- amorphous InGaZnO4, O atom (bonded to 1 In, 1 Ga and 1 Zn; 3.21 Å from the defect) at an O vacancy holding two H (charge 0; as two H on metals; the missing O was bonded to 2 In and 1 Zn; nearest metals In at 2.0 Å, In at 2.4 Å, Zn at 3.2 Å, Ga at 3.3 Å and Ga at 3.6 Å): r²SCAN (remark: not checked against measurements; a learned potential made the glass; with the core hole its sign may differ) initial-state O 1s binding-energy shift (relative to its element's mean in the defect-free film) -0.46 eV, initial-state O 1s binding-energy shift (relative to the same atom without the defect) 0.04 eV